Relaxed structures from a DFT study of As on In's site at the P core of the 30° Shockley partial in InP (F-43m)

They can include metastable forms and reference structures, such as a clean host or a free molecule. Learned potentials proposed many of the starting structures, and made any amorphous part.

The defect in the dipole's cell (AsIn287P288, charge -2), relaxed in r2SCAN:
576
Lattice="22.3452 -20.4671 0.9988 21.172 20.4671 -0.9253 0 0 16.707" pbc="T T T"
P 13.01 9.807 -0.418
In 27.547 7.236 -0.253
P 27.522 9.793 -0.251
In 15.439 10.636 -0.28
In 29.915 10.684 -0.334
P 17.885 6.383 -0.237
P 25.141 6.381 -0.195
In 20.303 7.226 -0.195
P 20.292 9.785 -0.208
In 22.706 10.64 -0.2
P 15.475 13.198 -0.249
P 22.727 13.197 -0.157
In 17.901 14.043 -0.168
In 25.14 14.063 -0.191
In 25.206 3.824 -0.136
P 17.977 16.6 -0.07
P 25.2 16.617 -0.102
In 22.921 0.415 0.026
In 20.405 17.466 -0.043
In 15.659 0.442 0.057
P 18.285 -3.832 0.222
In 20.688 -2.986 0.18
In 27.993 -2.977 0.233
P 13.217 -0.353 0.18
P 11.086 -3.855 0.446
P 32.977 -3.737 0.367
In 13.435 -2.94 0.371
In 11.143 -6.392 0.467
In 32.951 -6.318 0.478
P 8.743 -7.244 0.63
In 6.442 -2.97 0.76
In 35.42 -2.928 0.851
P 6.645 -0.419 0.94
In 4.255 0.433 0.988
P 42.957 -0.443 1.129
In 40.569 0.422 1.185
P 4.435 2.993 1.246
P 35.62 -0.396 1.287
In 6.886 3.814 1.307
P 6.931 6.384 1.418
P 11.76 2.945 1.534
In 35.926 3.883 1.523
P 35.97 6.433 1.562
In 9.364 7.212 1.593
P 33.519 3.126 1.691
P 14.217 6.363 1.742
In 31.143 7.3 1.704
P 31.126 9.844 1.734
In 11.796 10.677 1.655
P 10.052 -0.402 1.77
In 14.198 3.788 1.806
P 28.759 6.392 1.828
In 16.643 7.208 1.84
P 16.652 9.774 1.817
In 26.324 10.658 1.843
P 19.155 2.966 1.943
In 28.818 3.832 1.887
P 21.517 6.374 1.899
In 23.929 7.231 1.892
P 23.914 9.79 1.885
In 19.072 10.627 1.879
P 19.106 13.189 1.921
P 26.342 13.216 1.885
In 21.525 14.049 1.939
P 31.26 -0.452 1.975
P 26.419 2.972 1.954
In 21.568 3.815 1.963
P 21.599 16.607 2.036
In 24.021 17.48 2.005
P 24.166 -0.443 2.107
In 19.267 0.411 2.119
In 26.565 0.417 2.068
P 16.856 -0.433 2.169
As 12.165 0.573 2.174
P 19.532 -17.485 2.306
In 21.943 -16.624 2.261
P 22.01 -14.064 2.344
In 24.429 -13.213 2.348
In 21.992 -6.395 2.344
P 21.924 -3.84 2.268
In 17.049 -2.984 2.299
In 24.335 -2.994 2.27
In 33.506 0.66 2.333
In 17.202 -13.197 2.403
P 24.448 -10.652 2.377
P 17.204 -10.645 2.43
In 19.61 -9.796 2.383
In 26.871 -9.811 2.417
P 19.582 -7.241 2.366
P 26.858 -7.249 2.385
In 14.735 -6.39 2.448
P 14.66 -3.844 2.436
P 29.231 -3.836 2.354
In 31.651 -2.949 2.391
In 29.279 -6.394 2.456
P 31.727 -10.674 2.552
In 12.36 -9.773 2.551
P 12.326 -7.22 2.57
P 34.167 -7.212 2.596
In 10.05 -2.838 2.576
In 7.575 -6.36 2.736
In 36.603 -6.398 2.827
P 7.655 -3.81 2.817
P 36.664 -3.838 2.922
In 39.115 -3.011 3.024
In 8.005 0.453 3.026
P 3.048 -0.427 3.082
In 0.646 0.429 3.156
P 39.37 -0.462 3.251
In 36.98 0.369 3.359
P 8.109 2.99 3.428
P 37.099 2.953 3.574
In 10.587 3.697 3.68
P 10.589 6.298 3.697
In 34.767 7.28 3.658
In 32.375 3.989 3.805
P 32.339 6.517 3.796
In 12.995 7.209 3.817
P 13.007 9.787 3.762
In 29.918 10.662 3.839
P 15.458 2.907 3.926
P 17.865 6.347 3.938
In 27.547 7.239 3.917
P 27.518 9.792 3.923
In 15.433 10.633 3.895
P 15.464 13.199 3.926
P 30.029 2.97 3.961
In 17.881 3.778 4.005
In 25.201 3.821 4.033
P 25.142 6.378 3.976
In 20.284 7.206 3.979
P 20.284 9.769 3.967
In 22.699 10.632 3.975
P 22.726 13.192 4.019
In 17.892 14.041 4.01
In 25.14 14.061 3.985
In 30.117 0.39 4.102
P 22.799 2.966 4.055
P 17.962 16.6 4.116
P 25.211 16.62 4.077
In 20.389 17.467 4.13
P 27.727 -0.45 4.192
P 20.547 -0.441 4.186
In 22.943 0.413 4.176
P 23.147 -17.476 4.342
In 25.575 -16.625 4.341
In 20.697 -2.991 4.343
In 15.541 0.335 4.255
In 18.321 -16.635 4.403
P 25.637 -14.061 4.436
In 20.8 -13.214 4.436
P 23.209 -7.246 4.439
P 18.298 -3.843 4.375
P 25.563 -3.848 4.376
In 27.98 -2.993 4.416
P 13.206 -0.662 4.423
P 18.392 -14.072 4.477
In 28.066 -13.218 4.499
P 20.815 -10.654 4.468
P 28.093 -10.65 4.518
In 15.996 -9.804 4.525
In 23.229 -9.804 4.461
P 15.965 -7.258 4.517
In 18.364 -6.395 4.453
In 25.627 -6.405 4.462
P 32.989 -3.727 4.541
P 13.589 -10.644 4.604
In 30.52 -9.795 4.622
P 30.532 -7.219 4.565
In 13.525 -3.118 4.632
In 11.11 -6.371 4.675
In 32.953 -6.312 4.655
P 11.072 -3.813 4.724
P 8.728 -7.262 4.813
In 6.462 -2.983 4.927
In 35.457 -2.971 5.021
P 6.724 -0.425 5.097
In 33.586 0.653 5.13
In 4.299 0.43 5.168
P 42.916 -0.439 5.288
In 40.52 0.424 5.373
P 4.442 2.99 5.43
P 35.83 -0.473 5.488
In 6.88 3.833 5.51
P 6.93 6.395 5.599
In 35.948 3.891 5.674
P 35.975 6.438 5.73
In 9.374 7.19 5.763
In 11.794 10.67 5.829
P 11.828 2.812 5.869
P 33.559 3.103 5.862
P 14.219 6.336 5.925
In 31.133 7.295 5.905
P 31.122 9.834 5.918
In 14.238 3.756 5.998
In 28.805 3.831 6.028
P 28.749 6.389 5.999
In 16.641 7.199 6.014
P 16.647 9.766 5.99
In 26.309 10.626 6.022
P 19.164 2.964 6.104
P 26.408 2.97 6.124
In 21.575 3.814 6.131
P 21.516 6.37 6.071
In 23.927 7.22 6.064
P 23.9 9.775 6.061
In 19.069 10.62 6.052
P 19.101 13.18 6.093
P 26.303 13.177 6.07
In 21.519 14.045 6.112
P 31.46 -0.381 6.179
P 21.587 16.603 6.203
In 24.005 17.48 6.174
P 16.964 -0.456 6.275
P 24.139 -0.447 6.286
In 19.344 0.412 6.264
In 26.527 0.416 6.262
In 21.934 -16.622 6.435
P 21.919 -3.84 6.443
In 24.329 -2.996 6.447
P 19.52 -17.483 6.482
P 22.004 -14.061 6.52
In 24.423 -13.208 6.523
P 19.579 -7.242 6.542
In 21.988 -6.394 6.521
P 29.255 -3.812 6.528
In 17.114 -3.001 6.477
In 12.136 0.295 6.532
In 17.206 -13.196 6.576
P 17.202 -10.646 6.611
P 24.446 -10.646 6.553
In 19.608 -9.796 6.559
In 26.87 -9.803 6.598
P 26.864 -7.238 6.563
In 29.287 -6.376 6.632
P 14.775 -3.967 6.649
In 31.679 -2.905 6.567
P 31.731 -10.692 6.723
In 12.373 -9.842 6.705
P 12.364 -7.305 6.697
In 14.78 -6.494 6.651
P 34.162 -7.218 6.771
In 7.535 -6.439 6.924
In 9.944 -3.111 6.936
In 36.598 -6.405 7.013
P 7.534 -3.899 7.028
P 36.649 -3.847 7.126
In 39.09 -2.996 7.206
P 3.014 -0.426 7.22
In 0.622 0.431 7.296
In 7.686 0.42 7.33
P 39.308 -0.443 7.452
In 36.918 0.454 7.603
P 8.089 2.953 7.607
P 9.954 -0.645 7.785
P 37.094 3.009 7.762
In 34.763 7.254 7.838
In 10.575 3.698 7.897
P 10.578 6.295 7.879
P 13.004 9.781 7.936
In 32.357 3.896 7.955
P 32.347 6.447 7.964
In 12.991 7.2 7.991
In 29.91 10.647 8.022
P 15.544 2.959 8.115
P 29.989 2.998 8.128
P 17.888 6.379 8.115
In 27.545 7.221 8.098
P 20.284 9.779 8.145
P 27.514 9.775 8.101
In 15.431 10.622 8.07
P 15.467 13.187 8.101
In 30.165 0.451 8.21
P 22.802 2.967 8.231
In 17.951 3.822 8.181
In 25.207 3.82 8.212
P 25.138 6.374 8.154
In 20.304 7.222 8.156
In 22.698 10.63 8.153
P 22.706 13.186 8.198
In 17.892 14.037 8.181
In 25.116 14.044 8.169
P 27.769 -0.432 8.341
P 17.962 16.595 8.278
P 25.146 16.596 8.259
In 20.386 17.465 8.301
P 20.552 -0.437 8.379
In 15.856 0.42 8.38
In 22.945 0.414 8.368
P 23.138 -17.476 8.515
In 25.565 -16.619 8.517
In 20.714 -2.988 8.531
P 13.53 -0.502 8.52
In 18.328 -16.62 8.585
P 25.633 -14.057 8.609
In 20.798 -13.206 8.614
P 20.813 -10.646 8.647
In 23.227 -9.796 8.638
P 23.208 -7.238 8.616
In 18.373 -6.402 8.639
In 25.627 -6.394 8.638
P 18.322 -3.849 8.574
P 25.568 -3.836 8.552
In 27.987 -2.976 8.584
P 18.389 -14.059 8.66
In 28.065 -13.224 8.686
P 28.091 -10.654 8.696
In 15.998 -9.836 8.725
P 15.986 -7.293 8.739
P 30.529 -7.226 8.737
P 32.976 -3.737 8.719
In 13.559 -3.054 8.69
P 13.585 -10.667 8.79
In 30.519 -9.803 8.79
In 11.188 -6.577 8.835
In 32.949 -6.319 8.83
P 11.236 -4.07 8.863
P 8.742 -7.283 8.991
In 6.371 -2.99 9.132
In 35.42 -2.927 9.203
P 6.439 -0.441 9.354
P 42.931 -0.443 9.449
In 4.099 0.452 9.381
In 40.548 0.423 9.519
P 35.623 -0.395 9.637
P 4.411 2.998 9.614
In 6.877 3.795 9.7
P 6.925 6.368 9.783
In 35.924 3.883 9.879
P 35.967 6.433 9.922
In 9.362 7.195 9.939
P 10.001 -0.664 10.036
P 11.891 2.901 10.043
P 33.517 3.125 10.046
In 11.793 10.671 10.004
P 14.241 6.375 10.1
In 31.141 7.282 10.06
P 31.131 9.822 10.09
In 14.294 3.808 10.174
In 28.816 3.825 10.241
P 28.756 6.383 10.182
In 16.661 7.222 10.193
In 23.935 7.227 10.245
P 16.653 9.783 10.17
P 23.908 9.782 10.238
In 19.073 10.629 10.232
In 26.317 10.635 10.197
P 26.319 13.187 10.239
P 31.26 -0.449 10.33
P 19.185 2.977 10.291
P 26.416 2.97 10.307
In 21.592 3.824 10.312
P 21.525 6.38 10.25
P 19.092 13.188 10.274
In 21.508 14.043 10.294
In 26.562 0.416 10.426
P 21.558 16.599 10.388
In 23.97 17.472 10.363
P 17.001 -0.436 10.51
P 24.162 -0.439 10.469
In 12.267 0.388 10.526
In 19.378 0.427 10.473
In 21.928 -16.618 10.609
P 21.928 -3.836 10.633
In 24.338 -2.99 10.629
P 19.52 -17.484 10.656
P 22.001 -14.059 10.694
In 24.418 -13.206 10.697
P 24.441 -10.646 10.728
In 19.609 -9.795 10.743
P 19.584 -7.239 10.733
P 26.853 -7.244 10.738
In 21.993 -6.392 10.704
P 29.227 -3.83 10.704
In 17.118 -2.988 10.658
In 31.65 -2.947 10.743
In 33.508 0.659 10.687
In 17.201 -13.203 10.768
P 17.204 -10.651 10.813
In 26.864 -9.805 10.773
In 14.768 -6.421 10.816
In 29.274 -6.388 10.802
P 14.742 -3.871 10.789
P 31.726 -10.687 10.896
In 12.389 -9.863 10.908
P 12.39 -7.332 10.929
P 34.164 -7.217 10.946
In 10.001 -3.121 10.874
In 7.55 -6.414 11.093
In 36.601 -6.401 11.178
P 7.575 -3.872 11.174
P 36.662 -3.84 11.274
In 39.112 -3.011 11.377
P 2.908 -0.437 11.441
In 7.892 0.336 11.383
In 0.544 0.438 11.508
P 39.372 -0.461 11.603
In 36.982 0.37 11.713
P 8.147 2.897 11.766
P 37.095 2.954 11.931
P 10.58 6.321 12.048
In 34.773 7.274 12.031
In 10.597 3.725 12.072
P 13.007 9.794 12.112
In 32.375 3.989 12.162
P 32.342 6.517 12.155
In 12.995 7.216 12.166
In 15.433 10.638 12.249
In 29.925 10.659 12.191
P 15.541 2.979 12.3
P 30.029 2.971 12.318
P 17.893 6.384 12.294
P 25.146 6.38 12.332
In 20.309 7.226 12.334
In 27.551 7.238 12.273
P 20.291 9.783 12.321
P 27.524 9.791 12.277
In 22.704 10.636 12.33
P 15.461 13.203 12.28
In 25.129 14.054 12.339
P 22.804 2.971 12.414
In 17.953 3.826 12.363
In 25.206 3.823 12.39
P 22.718 13.191 12.371
In 17.889 14.043 12.367
P 25.176 16.606 12.419
In 30.117 0.392 12.459
P 17.953 16.601 12.474
In 20.379 17.467 12.494
P 20.557 -0.43 12.586
P 27.726 -0.448 12.551
In 15.748 0.431 12.556
In 22.953 0.418 12.551
P 23.117 -17.472 12.693
In 25.543 -16.609 12.697
P 25.563 -3.843 12.736
In 20.709 -2.983 12.714
P 13.376 -0.432 12.68
In 18.317 -16.636 12.76
P 18.391 -14.075 12.84
P 25.623 -14.049 12.786
In 20.799 -13.213 12.793
P 20.815 -10.652 12.828
In 23.229 -9.802 12.818
P 23.209 -7.243 12.798
In 18.369 -6.385 12.822
In 25.627 -6.4 12.819
P 18.309 -3.831 12.764
In 13.501 -2.986 12.842
In 27.981 -2.99 12.772
In 28.058 -13.223 12.858
P 28.09 -10.652 12.867
In 15.993 -9.784 12.904
P 15.966 -7.23 12.916
P 30.53 -7.209 12.908
P 32.99 -3.725 12.892
P 13.597 -10.651 12.996
In 30.513 -9.782 12.956
In 11.165 -6.446 12.992
In 32.954 -6.309 13.004
P 11.147 -3.914 12.987
P 8.751 -7.266 13.159
In 6.405 -2.956 13.287
In 35.459 -2.971 13.375
P 6.534 -0.413 13.441
In 4.171 0.434 13.497
In 33.591 0.653 13.486
P 42.894 -0.441 13.673
In 40.504 0.42 13.741
P 35.837 -0.472 13.844
P 4.413 2.99 13.767
In 6.879 3.769 13.837
P 6.927 6.355 13.937
In 35.95 3.892 14.037
P 35.977 6.44 14.103
In 9.342 7.243 14.084
P 9.79 -0.586 14.158
P 11.86 2.946 14.22
P 33.561 3.103 14.219
In 11.794 10.68 14.178
P 14.239 6.384 14.275
In 31.138 7.31 14.262
P 16.657 9.789 14.345
P 31.13 9.851 14.277
In 14.269 3.816 14.353
In 28.807 3.838 14.385
P 21.524 6.378 14.43
P 28.755 6.397 14.358
In 16.661 7.227 14.368
In 23.935 7.227 14.421
P 23.91 9.783 14.415
In 19.079 10.633 14.408
In 26.319 10.639 14.374
P 19.107 13.191 14.449
P 26.321 13.19 14.414
P 31.465 -0.38 14.533
P 19.175 2.978 14.475
P 26.41 2.974 14.484
In 21.586 3.82 14.494
In 21.525 14.051 14.468
In 24.014 17.481 14.532
In 26.528 0.42 14.625
P 21.594 16.607 14.561
P 16.911 -0.417 14.694
P 24.139 -0.443 14.66
In 12.003 0.405 14.701
In 19.315 0.426 14.654
P 19.513 -17.487 14.838
In 21.924 -16.621 14.794
P 21.921 -3.838 14.813
In 17.077 -2.97 14.837
In 24.331 -2.993 14.81
P 22.003 -14.061 14.875
In 17.207 -13.191 14.937
In 24.421 -13.206 14.881
P 24.45 -10.645 14.907
In 19.611 -9.792 14.92
In 26.873 -9.801 14.949
P 19.582 -7.237 14.909
P 26.868 -7.237 14.916
In 21.991 -6.393 14.882
P 29.258 -3.812 14.881
In 31.681 -2.904 14.921
P 17.205 -10.638 14.977
In 14.74 -6.351 14.998
In 29.291 -6.376 14.984
P 14.675 -3.787 14.975
P 31.719 -10.652 15.06
In 12.376 -9.799 15.084
P 12.358 -7.254 15.09
P 34.163 -7.21 15.123
In 9.939 -2.938 15.053
In 7.551 -6.404 15.259
P 7.567 -3.87 15.341
In 36.6 -6.401 15.369
P 36.651 -3.843 15.483
In 39.093 -2.996 15.569
P 3.01 -0.427 15.608
In 7.941 0.361 15.575
In 0.624 0.431 15.678
P 39.312 -0.444 15.828
P 8.099 2.937 15.937
In 36.922 0.45 15.965
P 37.099 3.005 16.12
In 10.505 3.848 16.172
P 10.559 6.413 16.196
In 34.76 7.282 16.202
In 32.361 3.906 16.309
P 32.35 6.459 16.32
In 12.994 7.232 16.338
P 15.517 2.986 16.477
P 29.993 3.003 16.483
In 17.933 3.824 16.544
In 30.171 0.456 16.563
P 22.8 2.969 16.596
P 27.778 -0.432 16.695
P 20.518 -0.434 16.758
P 23.139 -17.475 16.867
In 18.332 -16.623 16.943
In 25.568 -16.621 16.866
P 25.575 -3.839 16.908
P 18.396 -14.063 17.013
P 25.636 -14.059 16.963
In 20.804 -13.209 16.972
In 28.071 -13.23 17.02
P 28.095 -10.659 17.043
P 20.822 -10.65 17.001
In 23.235 -9.8 16.994
P 23.217 -7.242 16.971
In 18.358 -6.387 16.993
In 25.634 -6.396 16.992
In 15.984 -9.788 17.066
In 30.518 -9.797 17.147
P 15.953 -7.236 17.066
P 30.53 -7.221 17.093
P 13.577 -10.632 17.165
